Crystal  Symmetry  System  Method  Remark  Result
WMo3N4  P-6m2  P substituting for N (next to 3 Mo and 3 W), 1 in 16  PW91  doubtful: it includes the strain energy of another functional's geometry  energy of substitution 2.32 eV
TiTaRu2  Fm-3m  neutral Ru vacancy, 32-atom cell, from the pure elements  DFT-PBE  -  ΔEf 1.47 eV